Computed values

Crystal  Symmetry  Case  Method  Remark  Result
TiSi2  Fddd  W on Si's site  PBEsol on r2SCAN geometries  not checked against measurements  E_sol(W), μ_W = E_bulk(W), μ_Si = E_bulk(Si) 2.19 eV
a-Al2O3 (7.2 F/nm²)  -  B atom (in BCl2; bonded to 2 Cl, and to O of the surface) of reacted BCl3 (split into BCl2 (on O) and Cl (on Al)), surface coverage 0.90 nm⁻²  HSE06 ΔSCF on r2SCAN+rVV10 geometries  its lab check passed, but had no case like this; one small patch, and a learned potential made the glass; the surface is metastable, as it has a lower form; other products may be lower  B 1s binding energy (referenced to the vacuum level of the adsorbate-free surface, calibrated to one measured line) 199.25 eV